Calculated properties

cubic YRh₃C [Pm3̄m, cubic], inner-shell 1s electrons of C atoms, reference: graphite, in space group 194 by DFT-r2SCAN -> binding energy from the Fermi level 284.60 eV, binding energy shift 0.20 eV, initial state part of the shift 1.61 eV, screening part of the shift -1.41 eV
orthorhombic ordered TiGe₁.₅Si₀.₅ [C222₁, orthorhombic], inner-shell 2p electrons of Si atoms, reference: silicon, in space group 227 by DFT-r2SCAN -> binding energy from the Fermi level 98.84 eV, binding energy shift 0.05 eV, initial state part of the shift 0.53 eV, screening part of the shift -0.48 eV
cubic Fe₁₁Si₅ [Pm3̄m, cubic], inner-shell 2p electrons of Fe atoms, reference: LaFePO, in space group 129 by DFT-r2SCAN -> binding energy from the Fermi level 707.05 eV, binding energy shift 0.25 eV, initial state part of the shift 0.07 eV, screening part of the shift 0.18 eV
orthorhombic Sr₂MoO₄ [Immm, orthorhombic], inner-shell 3d5/2 electrons of Mo atoms by r²SCAN+U -> binding energy from the Fermi level 228.98 eV
monoclinic Co₂Al₉ [P2₁/c, monoclinic], inner-shell 2p electrons of Al atoms, reference: aluminium, in space group 225 by DFT-r2SCAN -> binding energy from the Fermi level 72.41 eV, binding energy shift -0.29 eV, initial state part of the shift -0.48 eV, screening part of the shift 0.19 eV
antiperovskite Sc₃SnC, inner-shell 3d5/2 electrons of Sn atoms by DFT-HSE06 -> binding energy from the Fermi level 482.40 eV
BaCa2Al9 [R-3m], Ba 3d5/2 core level by DFT-HSE06 -> binding energy from the Fermi level 775.01 eV
cubic AlTa₇N₈ [Fm3̄m, cubic], inner-shell 2p electrons of Al atoms, reference: aluminium, in space group 225 by DFT-r2SCAN -> binding energy from the Fermi level 74.15 eV, binding energy shift 1.45 eV, initial state part of the shift 1.02 eV, screening part of the shift 0.44 eV
tetragonal Sr₂Sc₂Si₂O [I4/mmm, tetragonal], inner-shell 2p3/2 electrons of Sc atoms by DFT-HSE06 (remark: The crystal has few states at the Fermi level, so the lifted electron may raise that level in the supercell, and the energy with it. In r2SCAN such crystals' lines lay up to 0.8 eV above those with the electron taken out) -> binding energy from the Fermi level 398.46 eV
Fe2Al3Si [Fd-3m], Al 2p core level, reference: aluminium, in space group 225 by DFT-r2SCAN -> binding energy from the Fermi level 72.71 eV, binding energy shift 0.01 eV, initial state part of the shift -0.31 eV, screening part of the shift 0.31 eV
orthorhombic PdSe₂, inner-shell 3d electrons of Se atoms, reference: 2H-NbSe2, in space group 194 by DFT-r2SCAN -> binding energy from the Fermi level 54.86 eV, binding energy shift 1.76 eV, initial state part of the shift 1.79 eV, screening part of the shift -0.04 eV
A15 V3Si [Pm-3n], Si 2p core level, reference: silicon, in space group 227 by DFT-r2SCAN -> binding energy from the Fermi level 98.25 eV, binding energy shift -0.54 eV, initial state part of the shift -0.40 eV, screening part of the shift -0.15 eV
monoclinic ordered TiGe₀.₅Si₀.₅ [P2₁/m, monoclinic], inner-shell 2p electrons of Si atoms, reference: silicon, in space group 227 by DFT-r2SCAN -> binding energy from the Fermi level 98.69 eV, binding energy shift -0.10 eV, initial state part of the shift 0.11 eV, screening part of the shift -0.21 eV
tetragonal CaCu₂Al₂ [I4/mmm, tetragonal], inner-shell 2p electrons of Cu atoms, reference: copper, in space group 225 by DFT-r2SCAN -> binding energy from the Fermi level 933.36 eV, binding energy shift 0.66 eV, initial state part of the shift 0.74 eV, screening part of the shift -0.08 eV
rock-salt ScS [Fm-3m], Sc 2p core level, reference: scandium, in space group 194 by DFT-r2SCAN -> binding energy from the Fermi level 399.11 eV, binding energy shift 0.81 eV, initial state part of the shift 1.14 eV, screening part of the shift -0.32 eV
rhombohedral Ti₂ZnN [R3̄m, rhombohedral], inner-shell 2p electrons of Ti atoms, reference: titanium, in space group 194 by DFT-r2SCAN -> binding energy from the Fermi level 454.12 eV, binding energy shift 0.32 eV, initial state part of the shift 0.29 eV, screening part of the shift 0.02 eV
tetragonal RuO₂ [P4₂/mnm, tetragonal], inner-shell 1s electrons of O atoms, reference: IrO2, in space group 136 by DFT-r2SCAN -> binding energy from the Fermi level 529.26 eV, binding energy shift -0.74 eV, initial state part of the shift -0.69 eV, screening part of the shift -0.05 eV
rhombohedral B₁₃C₂, inner-shell 1s electrons of C atoms by DFT-HSE06 -> binding energy from the Fermi level 280.39 eV
cubic Y₂C₃ [I4̄3d, cubic], inner-shell 1s electrons of C atoms by DFT-HSE06 -> binding energy from the Fermi level 282.42 eV
CaRh2Ga3 [Cmcm], Ca 2p core level, reference: calcium, in space group 225 by DFT-r2SCAN -> binding energy from the Fermi level 345.75 eV, binding energy shift -0.45 eV, initial state part of the shift -0.81 eV, screening part of the shift 0.36 eV
Ca7Ni4Sn13 [P4/m], Ni 2p core level, reference: NiAl, in space group 221 by DFT-r2SCAN -> binding energy from the Fermi level 852.49 eV, binding energy shift -0.31 eV, initial state part of the shift -0.28 eV, screening part of the shift -0.04 eV
AlB2-type MnB2 [P6/mmm], Mn 2p core level, reference: ferromagnetic MnP, in space group 62 by DFT-r2SCAN -> binding energy from the Fermi level 639.19 eV, binding energy shift 0.49 eV, initial state part of the shift 0.30 eV, screening part of the shift 0.19 eV
LaIr3P2 [C2/m], Ir 4f core level, reference: iridium, in space group 225 by DFT-r2SCAN -> binding energy from the Fermi level 60.49 eV, binding energy shift -0.31 eV, initial state part of the shift -0.56 eV, screening part of the shift 0.25 eV
A15 Mo₃Al [Pm3̄n, cubic], inner-shell 3d electrons of Mo atoms, reference: molybdenum, in space group 229 by DFT-r2SCAN -> binding energy from the Fermi level 227.49 eV, binding energy shift -0.41 eV, initial state part of the shift -0.34 eV, screening part of the shift -0.07 eV
orthorhombic ScAu₃ [Pmmn, orthorhombic], inner-shell 4f electrons of Au atoms, reference: gold, in space group 225 by DFT-r2SCAN -> binding energy from the Fermi level 84.43 eV, binding energy shift 0.43 eV, initial state part of the shift 0.41 eV, screening part of the shift 0.02 eV
9M-BaIrO₃, inner-shell 3d electrons of Ba atoms, reference: barium, in space group 229 by DFT-r2SCAN -> binding energy from the Fermi level 779.29 eV, binding energy shift -1.21 eV, initial state part of the shift -2.60 eV, screening part of the shift 1.39 eV
rhombohedral Zr₂Al₄C₅ [R3̄m, rhombohedral], inner-shell 2p electrons of Al atoms, reference: aluminium, in space group 225 by DFT-r2SCAN -> binding energy from the Fermi level 71.83 eV, binding energy shift -0.87 eV, initial state part of the shift -1.73 eV, screening part of the shift 0.86 eV
hexagonal Hf₃Cu₄Si₂ [P6̄2m, hexagonal], inner-shell 4f electrons of Hf atoms, reference: hafnium, in space group 194 by DFT-r2SCAN -> binding energy from the Fermi level 14.48 eV, binding energy shift 0.28 eV, initial state part of the shift 0.20 eV, screening part of the shift 0.08 eV
tetragonal Nb₅Sb₄ [I4/m, tetragonal], inner-shell 3d5/2 electrons of Sb atoms by DFT-HSE06 -> binding energy from the Fermi level 524.89 eV
YNiCu4 [P-6m2], Y 3d core level, reference: yttrium, in space group 194 by DFT-r2SCAN -> binding energy from the Fermi level 156.06 eV, binding energy shift 0.26 eV, initial state part of the shift -0.07 eV, screening part of the shift 0.33 eV
cubic Mo₃Al₂C [P4₁32, cubic], inner-shell 1s electrons of C atoms, reference: graphite, in space group 194 by DFT-r2SCAN -> binding energy from the Fermi level 283.02 eV, binding energy shift -1.38 eV, initial state part of the shift -0.06 eV, screening part of the shift -1.31 eV
Heusler YPd₂Sb, inner-shell 3d5/2 electrons of Pd atoms by DFT-HSE06 -> binding energy from the Fermi level 334.34 eV